DFT results

1. Pd2Al3 [P-3m1, No. 164], D513 structure, in tension along [0001], other stresses relaxed: r2SCAN meta-GGA Pd-Al bond length (most elongated bond of this type) under a tensile strain of 12.5% 3.087 Å, Pd-Al bond length (most elongated bond of this type) under a tensile strain of 15% 3.193 Å, Pd-Al bond length (most elongated bond of this type) under a tensile strain of 17.5% 3.302 Å, Pd-Al bond length (most elongated bond of this type) under a tensile strain of 20% 3.416 Å, Pd-Al bond length (most elongated bond of this type) under a tensile strain of 22.5% 3.550 Å